Ta5Mo (#12)
functional: r2SCAN meta-GGA
lattice constant a: 4.638 Å
lattice constant b: 13.95 Å
lattice constant c: 3.267 Å